| compound | space group | system | theory | remark | result |
|---|---|---|---|---|---|
| amorphous In-Ga-Zn oxide (In:Ga:Zn = 2:1:3) | - | In atom (neighbours O at 2.12, 2.13, 2.13, 2.16 and 2.18 Å; nearest metal Zn at 3.13 Å; 4.85 Å from the defect) at an O vacancy (charge +1; the missing O was bonded to 3 In and 1 Zn; nearest metals Zn at 1.9 Å, In at 2.1 Å, In at 2.6 Å, In at 2.6 Å and In at 3.2 Å) | HSE06 on r2SCAN geometries | a learned potential made the glass; it may ionize in a larger cell; this form is never the stable one in HSE06 | integrated s spin density within the atom's PAW sphere 0.003 electrons; spin-up minus spin-down p occupancy of the atom's PAW sphere 0.002 electrons; local d spin magnetization in the PAW sphere 0.001 electrons |
| the gas-phase silylation InCl3 + SiH2Cl2 → In(SiHCl2)Cl2 + HCl | - | - | transition-state theory with Eckart tunneling on ωB97M-V//ωB97X-D3(BJ) | not checked against measurements | log10 of the high-pressure-limit rate constant (cm³ molecule⁻¹ s⁻¹) at 100 °C -36.3; log10 of the high-pressure-limit rate constant (cm³ molecule⁻¹ s⁻¹) at 200 °C -31.7; log10 of the high-pressure-limit rate constant (cm³ molecule⁻¹ s⁻¹) at 300 °C -28.7; log10 of the high-pressure-limit rate constant (cm³ molecule⁻¹ s⁻¹) at 400 °C -26.5 |
| the gas-phase dissociative ionization e⁻ + InF3(CO) → InF3⁺ + CO + 2 e⁻ | - | - | ωB97M-V//ωB97X-D3(BJ) | not checked against measurements | 0 K thermochemical limit for the reaction 13.40 eV |
| gold | Fm-3m, no. 225 | single Au self-diffusion hop by the vacancy mechanism, 2.92 Å hop along (0, 0.5, 0.5) in fractional coordinates | DFT-PBEsol | not checked against measurements | saddle-point energy relative to the initial state 0.67 eV |